First-principles data

Formula & System & Method & Remark & Elastic constant C44 [GPa] & Elastic constant C55 [GPa] & Elastic constant C66 [GPa] \\
\hline
polar orthorhombic (Pca21) ZrO2 with Ba on 6.25% of the cation sites and compensating vacancies on 3.12% of the O sites & (001) film at 0% biaxial strain, one quasi-random Zr30Ba2O62 cell, single domain, axis 1 the long one and 3 along the polarization as counted from fluorite & DFT (r2SCAN) & not checked against measurements & 79 & 68 & 91 \\
polar orthorhombic (Pca21) HfO2 & (101) film at -3% biaxial strain, single domain, axis 1 the long one and 3 along the polarization as counted from fluorite & DFT-PBEsol & not checked against measurements & 99 & 102 & 150 \\
O-deficient orthorhombic Pca2_1 Hf$_{0.5}$Zr$_{0.5}$O$_2$ with uncompensated vacancies on 3.12% of the O sites & ε$_{biax}$ = 0%, (111) film, one Hf$_{16}$Zr$_{16}$O$_{62}$ SQS, monodomain, axes: 1 long, 3 along P (P = 0 in fluorite) & r2SCAN+rVV10 & not checked against measurements & 92 & 95 & 134 \\
Pca2₁ Hf$_{0.5}$Zr$_{0.5}$O$_2$ with 12.5% Dy on cation sites, compensated by vacancies on 3.12% of O sites & unstressed, one Hf$_{14}$Zr$_{14}$Dy$_4$O$_{62}$ special quasi-random structure, single-domain, long axis labelled 1, positive 3 along the polarization relative to the fluorite parent phase & r2SCAN+rVV10 & not checked against measurements & 74 & 63 & 99 \\
polar Pca2₁ orthorhombic Hf$_{0.5}$Zr$_{0.5}$O$_2$ & ε$_{biax}$ = 0%, (001) film, one Hf$_{16}$Zr$_{16}$O$_{64}$ SQS, monodomain, axes: 1 long, 3 along P (P = 0 in fluorite) & DFT-PBEsol & not checked against measurements & 87 & 89 & 128 \\
polar orthorhombic (Pca21) ZrO2 with Y on 12.5% of the cation sites and compensating vacancies on 3.12% of the O sites, with the dopants filling adjacent cation planes in turn, normal to the polar phase's b axis & stress-free, Zr28Y4O62 cell, single domain, axis 1 the long one and 3 along the polarization as counted from fluorite & r2SCAN+rVV10 & not checked against measurements; the polar phase is strongly distorted & 68 & 59 & 87 \\
Al-substituted polar orthorhombic Hf$_{0.5}$Zr$_{0.5}$O$_2$ with Al on 6.25% of cation sites, having compensating vacancies on 1.56% and uncompensated vacancies on 1.56% of its O sites & unstressed, one Hf$_{15}$Zr$_{15}$Al$_2$O$_{62}$ special quasi-random structure, single-domain, long axis labelled 1, positive 3 along the polarization relative to the fluorite parent phase & r2SCAN+rVV10 & not checked against measurements & 71 & 61 & 108 \\
Pca2₁ HfO$_2$ with 6.25% Sr on cation sites, compensated by vacancies on 3.12% of O sites & ε$_{biax}$ = -2%, (111) film, one Hf$_{30}$Sr$_2$O$_{62}$ SQS, monodomain, axes: 1 long, 3 along P (P = 0 in fluorite) & r2SCAN+rVV10 & not checked against measurements & 90 & 82 & 108 \\
Pca2₁ ZrO$_2$ with 18.8% Lu on cation sites, compensated by vacancies on 4.69% of O sites & unstressed, one Zr$_{26}$Lu$_6$O$_{61}$ special quasi-random structure, single-domain, long axis labelled 1, positive 3 along the polarization relative to the fluorite parent phase & DFT (r2SCAN) & not checked against measurements; the polar phase is strongly distorted & 63 & 60 & 69 \\
polar orthorhombic (Pca21) HfO2 with Ca on 3.12% of the cation sites and compensating vacancies on 1.56% of the O sites & (001) film at +3% biaxial strain, one quasi-random Hf31CaO63 cell, single domain, axis 1 the long one and 3 along the polarization as counted from fluorite & DFT (LDA) & not checked against measurements & 83 & 64 & 100 \\
polar orthorhombic (Pca21) Hf0.5Zr0.5O2 with Ga on 6.25% of the cation sites and compensating vacancies on 1.56% of the O sites & (001) film at -2% biaxial strain, one quasi-random Hf15Zr15Ga2O63 cell, single domain, axis 1 the long one and 3 along the polarization as counted from fluorite & DFT-PBEsol & not checked against measurements & 72 & 76 & 120 \\
polar Pca2₁ orthorhombic Hf$_{0.75}$Zr$_{0.25}$O$_2$ & unstressed, one Hf$_{24}$Zr$_8$O$_{64}$ special quasi-random structure, single-domain, long axis labelled 1, positive 3 along the polarization relative to the fluorite parent phase & DFT (r2SCAN) & not checked against measurements & 95 & 92 & 134 \\
Pca2₁ HfO$_2$ with 6.25% Gd on cation sites, compensated by vacancies on 1.56% of O sites & ε$_{biax}$ = -3%, (111) film, one Hf$_{30}$Gd$_2$O$_{63}$ SQS, monodomain, axes: 1 long, 3 along P (P = 0 in fluorite) & DFT (r2SCAN) & not checked against measurements & 90 & 83 & 126 \\
Pca2₁ Hf$_{0.5}$Zr$_{0.5}$O$_2$ with 3.12% Zn on cation sites, compensated by vacancies on 1.56% of O sites & ε$_{biax}$ = -2%, (111) film, one Zr$_{16}$Hf$_{15}$ZnO$_{63}$ SQS, monodomain, axes: 1 long, 3 along P (P = 0 in fluorite) & DFT (LDA) & not checked against measurements & 85 & 93 & 130 \\
polar orthorhombic (Pca21) ZrO2 with N on 3.12% of the anion sites and compensating vacancies on 1.56% of the O sites & (111) film at +2% biaxial strain, Zr32O61N2 cell, single domain, axis 1 the long one and 3 along the polarization as counted from fluorite & DFT (r2SCAN) & not checked against measurements & 73 & 59 & 92 \\
Al/F co-substituted polar orthorhombic ZrO$_2$, Al at 12.5% of the cation sublattice and F at 6.25% of the anion sublattice & unstressed, one Zr$_{28}$Al$_4$O$_{60}$F$_4$ special quasi-random structure, single-domain, long axis labelled 1, positive 3 along the polarization relative to the fluorite parent phase & DFT (LDA) & not checked against measurements; the polar phase is strongly distorted; a more distorted form of the stress-free polar phase is lower & 71 & 44 & 83 \\
Sc/F co-substituted polar orthorhombic Hf$_{0.5}$Zr$_{0.5}$O$_2$, Sc at 6.25% of the cation sublattice and F at 3.12% of the anion sublattice & unstressed, one Hf$_{15}$Zr$_{15}$Sc$_2$O$_{62}$F$_2$ special quasi-random structure, single-domain, long axis labelled 1, positive 3 along the polarization relative to the fluorite parent phase & hybrid DFT (HSE06) & not checked against measurements & 92 & 85 & 124 \\
polar orthorhombic (Pca21) Hf0.5Zr0.5O2 with Ba on 3.12% of the cation sites and compensating vacancies on 1.56% of the O sites & (111) film at +3% biaxial strain, one quasi-random Zr16Hf15BaO63 cell, single domain, axis 1 the long one and 3 along the polarization as counted from fluorite & DFT (r2SCAN) & not checked against measurements & 71 & 17 & 76 \\
polar Pca2₁ phase of ZrO$_2$ with 6.25 cat.% La and 6.25 cat.% Nb & unstressed, one Zr$_{28}$La$_2$Nb$_2$O$_{64}$ special quasi-random structure, single-domain, long axis labelled 1, positive 3 along the polarization relative to the fluorite parent phase & DFT (r2SCAN) & not checked against measurements & 79 & 72 & 107 \\
Al/F co-substituted polar orthorhombic Hf$_{0.5}$Zr$_{0.5}$O$_2$, Al at 12.5% of the cation sublattice and F at 6.25% of the anion sublattice & unstressed, one Hf$_{14}$Zr$_{14}$Al$_4$O$_{60}$F$_4$ special quasi-random structure, single-domain, long axis labelled 1, positive 3 along the polarization relative to the fluorite parent phase & DFT (r2SCAN) & not checked against measurements; a more distorted form of the stress-free polar phase is lower & 78 & 38 & 88 \\